Calculated properties

formula	symmetry	theory	result
Al2As4HgSi3	No. 5	r²SCAN+rVV10	volume per atom 22.6 A^3/atom
AgMg2Pd	No. 225	DFT (r2SCAN)	average interband ε_2 from 800 to 2500 nm 12.7; mean absorption cross section per unit volume of a small sphere in water at wavelengths from 700 to 1350 nm 0.8 μm² per μm³; mean absorption cross section per unit volume of a small sphere in water at wavelengths from 400 to 700 nm 28.4 μm² per μm³
Fe7Sn	No. 229	DFT (r2SCAN)	ρ 8.25 g/cm^3; formation energy ΔE_cp relative to the most competing phases 73 meV/atom; cohesive energy 4.42 eV atom⁻¹; DOS(E_F) 0.47 per eV per atom
AcI2	I4/mmm	rev-vdW-DF2	magnetic moment per atom 0.00 μB per atom
BiLiSe2	No. 164	r²SCAN+rVV10, Reuss's bound at 300 K	r2SCAN Reuss-averaged bulk modulus at 300 K 36.2 GPa
HgLi2O4Si	No. 121	HSE06 with spin-orbit coupling where it matters	effective mass of electrons 0.38 m0
As4PdS2Se6Tl2	No. 2	r²SCAN+rVV10	shear elastic modulus 10 GPa; modulus of elasticity 25 GPa
BIrLa	No. 14	DFT (r2SCAN)	volume per atom 19.2 A^3/atom